First-principles data

At the HSE06 on r2SCAN+rVV10 geometries level, vanadium-doped tetragonal HfO2 (P42/nmc), 12.5% of cation sites occupied by V, with compensating vacancies on 3.12% of cation sites (relaxed lattice parameters and positions (zero stress), one Hf27V4O64 SQS, no configurational averaging) (remark: the same calculation in r2SCAN+rVV10 missed its lab check; the tetragonal cell is distorted, and is tetragonal only on average) shows an energy above the polar orthorhombic phase (Pca2_1) of -23.7 meV per formula unit.
According to r2SCAN+rVV10, (La, F)-codoped HfO2 in the antipolar Pbca structure (6.25% cation and 3.12% anion substitution, respectively) (relaxed lattice parameters and positions (zero stress), one Hf30La2O62F2 SQS, no configurational averaging) (remark: not checked against measurements) has an energy above the polar orthorhombic phase (Pca2_1) of -11.7 meV per formula unit.
According to HSE06 on r2SCAN+rVV10 geometries, o-Hf0.5Zr0.5O2 (Pbcn) (relaxed lattice parameters and positions (zero stress), one Hf16Zr16O64 SQS, no configurational averaging) (remark: not checked against measurements) has an energy above the polar orthorhombic phase (Pca2_1) of 19.5 meV per formula unit.
According to r2SCAN, O-deficient, Yb-doped monoclinic ZrO2 (P21/c), 18.8% of cation sites holding Yb and 4.69% of O sites empty for charge neutrality (relaxed lattice parameters and positions (zero stress), one Zr26Yb6O61 SQS, no configurational averaging) (remark: not checked against measurements; the polar phase is strongly distorted; the monoclinic phase is strongly distorted) has an energy above the polar orthorhombic phase (Pca2_1) of -24.4 meV per formula unit.